First-principles data

formula & space group & method & remark & formation energy from the elements [eV atom⁻¹] \\
\hline
Hf$_2$O$_8$TaZr & Pmm2, No. 25 & SevenNet-0 (machine-learned potential) & - & -3.20 \\
CaO$_4$Zn$_3$ & Amm2, No. 38 & DFT (PBEsol) & doubtful: it relaxed to a cell whose proportions differ from the given one's by over 8% & -1.78 \\